Computed values

When (2,4-dimethylpentadienyl)(ethylcyclopentadienyl)ruthenium adsorbed on amorphous SiO2 with 2.1 OSiMe3 and 2.1 OH per nm² (adsorbed without dissociation, 0.69/nm²) is calculated with r2SCAN+rVV10 (remark: distant slab atoms move, so it may depend on the cell's size; one small patch, and a learned potential made the glass; the surface is metastable, as it has a lower form), the shortest nonbonded distance from adsorbate Ru to surface H is 2.75 Å, the largest change in Ru-C bond length on adsorption is -0.073 Å and the largest change in C-C bond length on adsorption is -0.013 Å.